Calculated properties

When a neutral Se vacancy in NiTeSe (space group P3m1) (27-atom cell) is calculated with optB88-vdW, the N(E) within ~0.4 eV of EF is 0.515 states/eV per atom. When Mo substituting for Ta in Ba₂RuTaO₆ (space group Fm3̄m, cubic) (1 out of 4) is calculated with revTPSS, the N(E) within ~0.4 eV of EF is 0.266 states/eV per atom, the DOS spin polarization near EF is -60.09 %, the net spin magnetic moment per cell is 3.052 μ_B and the largest single-site spin moment (m_max) is 0.755 μ_B.